Task: estimate the hybrid DFT (HSE06) result for ordered BeSn0.5Si0.5As2 (I-4) (+0.8% biaxial strain in the (110) plane).
Answer: V/N 20.7 Å3/atom

Task: estimate the HLE17 result for ordered Sb2Se0.5Te2.5 (C2/m).
Answer: average electron effective mass 0.13 mₑ

Task: estimate the PET-OMAD-S+D3(BJ) (machine-learned potential) result for ordered Bi2S0.5Se0.5Te2 (Pm).
Answer: V/N 29.3 Å3/atom

Task: estimate the DFT-PBEsol result for HfO6Sc2Sr (P-3m1).
Answer: GH 51.14 GPa, VRH Young's modulus 137.9 GPa, second-order elastic constant C11 210.4 GPa, second-order elastic constant C12 109.6 GPa and second-order elastic constant C13 118.4 GPa

Q: What does EV93 give for Cd2Cs2SnTe4 (C2/m)?
A: The average high-frequency dielectric constant is 7.081 and the long-wavelength index of refraction (isotropic average) is 2.661.

Q: What does DFT (LDA) give for ordered Cs0.5Na0.5ZnP (P4mm)?
A: The wavenumber of the lowest-lying optical phonon at the Brillouin zone centre (negative if imaginary) is 66.71 cm-1.

Task: estimate the hybrid DFT (HSE06) result for CN3TaTi3 (P-6m2).
Answer: calculated bandgap 0.00 eV

Task: estimate the MACE-MPA-0 (machine-learned potential) result for Au2La4O (I4/mmm).
Answer: V/N 27.2 Å3/atom

Q: What does BLYP give for HfLiPbRh (F-43m)?
A: The average electron effective mass is 0.73 mₑ.

Task: estimate the DFT-PBEsol result for As2CsMg4P (P4/mmm) (-1% biaxial strain in the (100) plane).
Answer: strain energy 1.133 meV/atom and average in-plane stress (tensile positive) -0.720 GPa

Q: What does DFT (r2SCAN) give for Cu3Ti (P4/mmm) (remark: doubtful)?
A: The net magnetization is 0.39 μ_B/atom.

Task: estimate the hybrid DFT (HSE06) result for CuGaIrPt (F-43m).
Answer: average DOS within approximately ±0.2 eV of the Fermi level 0.258 states/eV per atom, mean Fermi speed 8.439 10⁵ m/s, GH 80.81 GPa, VRH Young's modulus 217.0 GPa, second-order elastic constant C11 292.7 GPa and second-order elastic constant C12 198.3 GPa

Task: estimate the DFT (r2SCAN) result for MoO6Ta3 (R3) (remark: without LO-TO splitting).
Answer: highest optical phonon frequency at Γ 602 cm-1

Task: estimate the M06-HF result for ordered Sc0.25Al0.75N (Amm2) (+2% biaxial strain in the (010) plane, other dimensions held).
Answer: calculated direct band gap 9.626 eV

Q: What does DFT (r2SCAN) give for Ga3AlSbAs3 (Pm)?
A: The ΔEf is -0.41 eV atom⁻¹.

Task: estimate the Stillinger-Weber (force field) result for ordered HgSe0.75Te0.25 (Cm).
Answer: GH 17.22 GPa, VRH Young's modulus 46.22 GPa, ν_VRH 0.342, vL (polycrystal) 2.953 km/s, aggregate shear-wave velocity VS 1.448 km/s and θD from the mean sound velocity 156.7 K

Q: What does WC give for MgZnSi (P-62m)?
A: The average DOS within approximately ±0.2 eV of the Fermi level is 0.278 states/eV per atom.

Q: What does r2SCAN+D3(BJ)-ATM+SOC give for In3Sc3Si2Zn (P-62m)?
A: The ΔEf is -0.45 eV atom⁻¹.

Q: What does M06-2X give for caesium hexachloroniobate(V) (CsNbCl6) (R-3) (at 8 GPa)?
A: The calculated bandgap is 5.80 eV.

Task: estimate the DFT (r2SCAN) result for PdPtRb4Se4 (C2/m).
Answer: average distance from Pd to its 4 nearest neighbors 2.503 Å and average distance from Pt to its 4 nearest neighbors 2.500 Å

Task: estimate the GW (G0W0@r2SCAN) result for ordered VI1.25Br0.75 (Cm) (remark: not the ground state).
Answer: calculated bandgap 3.27 eV

Q: What does PET-OMAD-S (machine-learned potential) give for chalcopyrite-type zinc tin antimonide (+3.6% biaxial strain in the (001) plane) (remark: without LO-TO splitting)?
A: The highest optical phonon frequency at Γ is 187 cm-1.

Task: estimate the MACE-MPA-0+D3(BJ) (machine-learned potential) result for ThSe2Cl2 (C2/m) (+3% biaxial strain in the (001) plane).
Answer: wavenumber of the lowest-lying optical phonon at the Brillouin zone centre (negative if imaginary) 48.25 cm-1

Q: What does vdW-DF-C09 give for molybdenum diarsenide (MoAs2) (Pa-3) (remark: doubtful: it includes the strain energy of another functional's geometry)?
A: The ΔEf is 0.44 eV atom⁻¹.

Q: What does MN15 give for AlB4N5 (Imm2)?
A: The calculated bandgap is 6.39 eV.

Q: What does DFT (r2SCAN) give for RhSiZr (Pnma)?
A: The ΔEf is -1.16 eV atom⁻¹.

Task: estimate the DFT (r2SCAN) result for B3GaP3Sb (Cm).
Answer: wavenumber of the lowest-lying optical phonon at the Brillouin zone centre (negative if imaginary) 99.66 cm-1

Task: estimate the DFT-PBEsol result for LuGeTe (P4/nmm).
Answer: V/N 23.0 Å3/atom

Q: What does DFT-PBEsol give for ordered Ba0.25Sr0.5Ca0.25O (P4/mmm)?
A: The average high-frequency dielectric constant is 4.003, the long-wavelength index of refraction (isotropic average) is 2.001 and the signed birefringence (nε − nω) is 0.000.

Q: What does DFT-PBEsol give for KN3 (P4/mmm) (on the lattice of RbN3)?
A: The calculated direct band gap is 3.575 eV.

Q: What does hybrid DFT (HSE06) give for MgZnGa (F-43m)?
A: The bulk modulus is 52 GPa.

Q: What does DFT-PBEsol give for CaPbTe2 (R-3m)?
A: The ΔEf is -0.99 eV atom⁻¹.